Simulation summary

## Sc2Se (space group P-3m1), tellurium-on-selenium substitution, site fraction 1/9
MACE-MPA-0 (machine-learned potential) results
substitution energy: 1.37 eV

## CaLaPt4 (space group F-43m), Pd substituting for Pt, 1 in 16
r2SCAN+rVV10 results
substitution energy: 0.44 eV

## La2Ir4CuP3 (space group P-4m2), calcium-on-lanthanum substitution, site fraction 1/6
MACE-MPA-0 (machine-learned potential) results
substitution energy: 0.90 eV

## Mg4Sc3Ag (space group P4/mmm), hafnium-on-scandium substitution (14-fold site), site fraction 1/12
AM05 results
remark: doubtful: it includes the strain energy of another functional's geometry
substitution energy: 0.62 eV

## WFeCo2 (space group P4/mmm), Ru substituting for Fe, 1 in 8
r2SCAN+rVV10 results
remark: doubtful: the cells may be in different spin or electronic states, so their differences needn't come from the stated change
substitution energy: -0.40 eV

## TaNbCAs (space group P-3m1), silicon-on-arsenic substitution, site fraction 1/8
SevenNet-0 (machine-learned potential) results
substitution energy: 0.33 eV

## A15 Mo3Sn (space group Pm-3n), Ti substituting for Sn, 1 in 8
DFT-r2SCAN results
substitution energy: -0.57 eV

## chalcopyrite magnesium germanium diphosphide, platinum-on-magnesium substitution, site fraction 1/8
r2SCAN+rVV10 results
remark: doubtful: it includes the strain energy of another functional's geometry
substitution energy: 1.27 eV

## two-layer pseudowollastonite (CaSiO3) (space group C2/c), V substituting for Si (site 1 of 2), 1 in 6
TM results
remark: doubtful: it includes the strain energy of another functional's geometry
substitution energy: 2.13 eV

## ε-tricobalt nitride, antimony-on-cobalt substitution, site fraction 1/18
optB88-vdW results
remark: doubtful: it includes the strain energy of another functional's geometry
substitution energy: 2.04 eV

## In6NPAs4 (space group C2), cadmium-on-indium substitution (site 3 of 3), site fraction 1/24
DFT (LDA) results
remark: doubtful: it includes the strain energy of another functional's geometry
substitution energy: 0.84 eV

## K2SrSnCl6 (space group R3), sodium-on-potassium substitution (site 2 of 2), site fraction 1/6
DFT-HSE06 results
remark: doubtful: it includes the strain energy of another functional's geometry
substitution energy: 0.45 eV

## BaGe2As2 (space group P4_2mc), tellurium-on-arsenic substitution, site fraction 1/16
optPBE-vdW results
remark: doubtful: it includes the strain energy of another functional's geometry
substitution energy: 0.22 eV

## rock salt scandium monosulphide (space group Fm-3m), indium-on-scandium substitution, site fraction 1/27
r2SCAN+D3(BJ)-ATM results
substitution energy: 4.06 eV

## Ga4Al4Te3Se5 (space group P3m1), arsenic-on-tellurium substitution (site 1 of 3), site fraction 1/9
rVV10 results
remark: doubtful
substitution energy: 0.77 eV

## Ba2Mg2Ga (space group P-1), silicon-on-gallium substitution, site fraction 1/6
optB88-vdW results
remark: doubtful: it includes the strain energy of another functional's geometry
substitution energy: 0.38 eV